Simulation summary

| compound | symmetry | system | functional | remark | result |
|---|---|---|---|---|---|
| MnP-type nickel monosilicide | - | (011) surface plane, NM calculation | DFT (PBEsol) | - | surface formation energy 1.9 J m-2 |
| Ni5Ta | Cmmm, no. 65 | - | r2SCAN, for the best-conducting or the mean polarisation | above a zero of ε1 at 0.74 eV that is too damped to count | energy ħω_pl of the lowest plasma resonance (highest-conductivity or mean polarisation) 14.20 eV |
| pyrochlore Ru2Ca2O7 | - | - | r2SCAN meta-GGA | - | compression modulus 168 GPa |
| Cu2CdGeTe2Se2 | C2 | - | r2SCAN meta-GGA | - | shear modulus 24 GPa; elastic modulus 62 GPa |